DFT results

formula; space group; case; method; surface energy per unit area [J/m2]
NdVGe3 (neodymium vanadium germanide); #194; (21-30)-oriented surface; r2SCAN meta-GGA; 1.21
LiGaO2 (lithium gallium oxide); #33; (120)-oriented surface; r2SCAN meta-GGA; 1.45